DFT results

Formula  Symmetry  Method  3p orbital population per K atom (occupied states)  Occupied K 3p band center relative to the Fermi level [eV]  5s orbital population per In atom (occupied states)  Occupied In 5s band center relative to the Fermi level [eV]  5p orbital population per In atom (occupied states)  Occupied In 5p band center relative to the Fermi level [eV]
K₈In₁₁  No. 167  r²SCAN  6.0  -15.90  1.3  -5.09  2.1  -2.43